Computed values

formula & method & remark & result \\
\hline
the gas-phase oxidative addition Rh(EtCp) + HF → RhH(EtCp)F & transition-state theory with Eckart tunneling on ωB97M-V//ωB97X-D3(BJ) & this method missed its lab check on rates; needs a change of spin, so may be far slower; another path, which needs no crossing of spins, may set the rate; may be far slower at low pressure & base-10 logarithm of the bimolecular rate constant in cm³ molecule⁻¹ s⁻¹ for the singlet path at 100 °C in the high-pressure limit -16.8; base-10 logarithm of the bimolecular rate constant in cm³ molecule⁻¹ s⁻¹ for the singlet path at 200 °C in the high-pressure limit -16.2; base-10 logarithm of the bimolecular rate constant in cm³ molecule⁻¹ s⁻¹ for the singlet path at 300 °C in the high-pressure limit -15.7; base-10 logarithm of the bimolecular rate constant in cm³ molecule⁻¹ s⁻¹ for the singlet path at 400 °C in the high-pressure limit -15.4 \\
gas-phase protolysis Nb((CH3)3CN)(N(CH3)2)3 + N2H4 → Nb((CH3)3CN)(N(CH3)2)2(NH2NH) + HN(CH3)2 & transition-state theory with Eckart tunneling on r2SCAN-D4//ωB97X-D3(BJ) & the same calculation in ωB97M-V missed its lab check on rates & log₁₀[k$_{∞}$(100 °C)/(cm³ molec⁻¹ s⁻¹)] -16.1; log₁₀[k$_{∞}$(200 °C)/(cm³ molec⁻¹ s⁻¹)] -15.9; log₁₀[k$_{∞}$(300 °C)/(cm³ molec⁻¹ s⁻¹)] -15.8; log₁₀[k$_{∞}$(400 °C)/(cm³ molec⁻¹ s⁻¹)] -15.6 \\